the tetragonal Pd5Ag(101) surface (P4/mmm) (10.7-Å-thick slab) was studied in optB88-vdW, where its density of states within about 0.2 eV of the Fermi level equals 1.696 states/eV per atom. Within LDA (VWN), a slab model of the (0001) surface of NbRu3 (~9 Å thick) is found to have a density of states within about 0.2 eV of the Fermi level of 0.971 states/eV per atom. tetragonal ScHfIr2 (P4/mmm) was studied in vdW-DF-cx, where its density of states within about 0.2 eV of the Fermi level equals 0.497 states/eV per atom and its mean Fermi velocity equals 4.934 10⁵ m/s. the monoclinic Hf2CoNi6(001) surface (C2/m) (17.8-Å-thick slab) was studied in r2SCAN+rVV10, where its density of states within about 0.2 eV of the Fermi level equals 0.900 states/eV per atom, its spin polarisation near the Fermi level equals -33.08 % and its largest spin moment on one atom equals 1.513 μB. Within r2SCAN, the (110) surface of Ba5Ca (Amm2) (9.1 Å film) is found to have a density of states within about 0.2 eV of the Fermi level of 1.557 states/eV per atom. tetragonal Sc3Pt2In (P4/mmm) was studied in HSE06, where its density of states within about 0.2 eV of the Fermi level equals 0.410 states/eV per atom. A (001) film of TaPt2 (about 10 Å thick) was studied in BEEF-vdW, where its density of states within about 0.2 eV of the Fermi level equals 0.593 states/eV per atom. Within PBEsol, tetragonal V7Co (I4/mmm) is found to have a density of states within about 0.2 eV of the Fermi level of 0.880 states/eV per atom, a shear modulus (Hill average) of 70.27 GPa, a Young's modulus (Hill average) of 189.8 GPa, an elastic constant C11 of 296.4 GPa, an elastic constant C12 of 191.5 GPa and an elastic constant C13 of 146.0 GPa. An ultrathin sheet of orthorhombic TaPtTe5 (Cmcm) (1-layer slab) was studied in rev-vdW-DF2, where its density of states within about 0.2 eV of the Fermi level equals 0.306 states/eV per atom. The (101) surface of SrRuGa (P4/nmm) (3.8 Å film) was studied in optB88-vdW, where its density of states within about 0.2 eV of the Fermi level equals 0.534 states/eV per atom. A (001) film of LaAlGe2 (about 7 Å thick (on the ordered crystal's own axes)) was studied in vdW-DF-cx, where its density of states within about 0.2 eV of the Fermi level equals 0.356 states/eV per atom. The (11-20) surface of Zr2GaC (R3m) (9.9 Å film) was studied in HSE06, where its density of states within about 0.2 eV of the Fermi level equals 0.473 states/eV per atom. A slab model of the (010) surface of Cr2B (thickness ~7 Å, Mo replacing the outermost Cr atoms) was studied in LDA, where its density of states within about 0.2 eV of the Fermi level equals 1.052 states/eV per atom and its largest spin moment on one atom equals 0.000 μB. Within r2SCAN, a slab model of the (11-20) surface of Ru2Co2NiAl5 (film thickness ~8 Å, plane indexed on the ordered lattice, Si replacing the outermost Al atoms) is found to have a density of states within about 0.2 eV of the Fermi level of 0.387 states/eV per atom and a spin polarisation near the Fermi level of 1.85 %. Within HSE06, a slab model of the (100) surface of W2RuNi (~8 Å thick ({110} of the parent tetragonal lattice), outermost Ni replaced by Rh) is found to have a density of states within about 0.2 eV of the Fermi level of 0.715 states/eV per atom. A slab model of the (100) surface of Y2HfGa2 (film thickness ~14 Å, plane indexed on the ordered lattice, In replacing the outermost Ga atoms) was studied in HSE06, where its density of states within about 0.2 eV of the Fermi level equals 0.750 states/eV per atom. the tetragonal MnFe2Ni(100) surface (I4/mmm) (6.9-Å-thick slab) was studied in HSE06, where its density of states within about 0.2 eV of the Fermi level equals 0.257 states/eV per atom, its spin polarisation near the Fermi level equals -23.60 % and its largest spin moment on one atom equals 4.085 μB. the orthorhombic Ni3Sn2Sb(110) surface (Cmcm) (11.8-Å-thick slab) was studied in r2SCAN, where its density of states within about 0.2 eV of the Fermi level equals 0.548 states/eV per atom. Within LDA, the (110) surface of Hf2MnIn (P4/mmm) (6.6 Å film) is found to have a density of states within about 0.2 eV of the Fermi level of 1.005 states/eV per atom. Within r2SCAN, the rutile CrO2(100) surface (P4_2/mnm) (8.8-Å-thick slab) is found to have a density of states within about 0.2 eV of the Fermi level of 0.334 states/eV per atom, a spin polarisation near the Fermi level of 100 % and a largest spin moment on one atom of 2.382 μB. TiWCu (P4/nmm) was studied in vdW-DF, where its density of states within about 0.2 eV of the Fermi level equals 0.516 states/eV per atom. Within BLYP, the tetragonal BaPt4Si4(100) surface (I4/m) (8.4-Å-thick slab) is found to have a density of states within about 0.2 eV of the Fermi level of 0.316 states/eV per atom. Within PBEsol, the tetragonal Y3Co2Ni(110) surface (P4/mmm) (7.0-Å-thick slab) is found to have a density of states within about 0.2 eV of the Fermi level of 1.004 states/eV per atom, a spin polarisation near the Fermi level of -36.17 % and a largest spin moment on one atom of 0.479 μB. Within PBEsol, CaInF6 (Fm-3m) is found to have a density of states within about 0.2 eV of the Fermi level of 1.677 states/eV per atom, a shear modulus (Hill average) of 13.56 GPa, a Young's modulus (Hill average) of 37.45 GPa, an elastic constant C11 of 123.0 GPa, an elastic constant C12 of 16.92 GPa and an elastic constant C44 of 2.67 GPa. orthorhombic Mo3CrC4 (Imm2) was studied in BLYP, where its density of states within about 0.2 eV of the Fermi level equals 0.265 states/eV per atom. Within vdW-DF3-opt2, the orthorhombic Sc3Ir2Cu(100) surface (Cmmm) (9.1-Å-thick slab) is found to have a density of states within about 0.2 eV of the Fermi level of 0.585 states/eV per atom. The (001) surface of NbSi (P213) (10.0 Å film) was studied in HSE06, where its density of states within about 0.2 eV of the Fermi level equals 0.392 states/eV per atom. the tetragonal Rh3PtAl4(110) surface (P4/mmm) (10.4-Å-thick slab) was studied in rMS-RPBEl, where its density of states within about 0.2 eV of the Fermi level equals 0.380 states/eV per atom. hexagonal MoNi5 (P-62m) was studied in PBEsol, where its density of states within about 0.2 eV of the Fermi level equals 1.153 states/eV per atom, its shear modulus (Hill average) equals 87.30 GPa, its Young's modulus (Hill average) equals 234.7 GPa, its elastic constant C11 equals 390.7 GPa, its elastic constant C12 equals 203.0 GPa and its elastic constant C13 equals 160.8 GPa. trigonal BaLaZn2Si2 (P-3m1) was studied in r2SCAN+SOC, where its density of states within about 0.2 eV of the Fermi level equals 0.522 states/eV per atom. W4Cr5 (I4/mmm) was studied in HISS, where its density of states within about 0.2 eV of the Fermi level equals 0.316 states/eV per atom. Within OFR2, tetragonal GaSn2Bi (I-42d) is found to have a density of states within about 0.2 eV of the Fermi level of 0.103 states/eV per atom.